Computed values

[hybrid DFT (HSE06)] tetragonal SrPdTe (I4₁md, #109), (110) surface plane, 4.7 Å thick layer: ionization potential = 4.2 eV
[SCAN+rVV10] InAlPSb (Pmc21), Ge substituting for Sb, 1 in 8 (remark: doubtful: it includes the strain energy of another functional's geometry): substitution energy = 0.4 eV